monoclinic (P21/c) Hf0.5Zr0.5O2 with Ce on 6.25% of the cation sites, clamped to the polar phase's (111) plane at 0% biaxial strain, in its own lowest orientation, one quasi-random Hf15Zr15Ce2O64 cell by r2SCAN+rVV10 (remark: the monoclinic phase is strongly distorted) → ECN(Ce) 6.4, average bond length of Ce 2.263 Å, ECN(Hf) 6.2, average bond length of Hf 2.114 Å, ECN(Zr) 6.2, average bond length of Zr 2.133 Å
antipolar Pbca phase of HfO2 with 6.25% Ce substitution on the cation sublattice, in-plane lattice fixed to the polar phase's (111) plane at -2% biaxial strain, most stable orientation of this phase, one Hf30Ce2O64 special quasirandom structure by r2SCAN+rVV10 → ECN(Ce) 6.7, average bond length of Ce 2.243 Å, ECN(Hf) 6.8, average bond length of Hf 2.123 Å, ECN(O) 3.4, average bond length of O 2.126 Å
12.5% Ce-substituted polar orthorhombic HfO2 (Pca21) with layer-by-layer dopant filling of adjacent cation planes normal to b, relaxed lattice, Hf28Ce4O64 simulation cell by r2SCAN+rVV10 → ECN(Ce) 6.8, average bond length of Ce 2.272 Å, ECN(Hf) 6.8, average bond length of Hf 2.135 Å, ECN(O) 3.4, average bond length of O 2.147 Å
tetragonal (P42/nmc) Hf0.25Zr0.75O2 with Ce on 3.12% of the cation sites, stress-free, one quasi-random Zr24Hf7CeO64 cell by r2SCAN+rVV10 → ECN(Ce) 7.6, average bond length of Ce 2.290 Å, ECN(Zr) 6.7, average bond length of Zr 2.156 Å, ECN(Hf) 6.6, average bond length of Hf 2.142 Å
antipolar orthorhombic (Pbca) ZrO2 with Ce on 6.25% of the cation sites, with the dopants filling adjacent cation planes in turn, normal to the polar phase's c axis, relaxed lattice, Zr30Ce2O64 simulation cell by r2SCAN+rVV10 → ECN(Ce) 6.8, average bond length of Ce 2.263 Å, ECN(Zr) 6.8, average bond length of Zr 2.152 Å, ECN(O) 3.4, average bond length of O 2.155 Å
Ce-doped tetragonal ZrO2 (P42/nmc, 12.5% cation substitution) with dopants sequentially filling adjacent cation planes perpendicular to the a axis of the polar phase, relaxed lattice, Zr28Ce4O64 simulation cell by r2SCAN+rVV10 → ECN(Ce) 7.3, average bond length of Ce 2.281 Å, ECN(Zr) 6.8, average bond length of Zr 2.166 Å, ECN(O) 3.4, average bond length of O 2.177 Å
monoclinic (P21/c) Hf0.5Zr0.5O2 with Al on 6.25% of the cation sites, Ce on 3.12% of the cation sites and compensating vacancies on 1.56% of the O sites, stress-free, one quasi-random Zr15Hf14Al2CeO63 cell by r2SCAN+rVV10 → ECN(Ce) 6.6, average bond length of Ce 2.250 Å, ECN(O) 3.3, average bond length of O 2.118 Å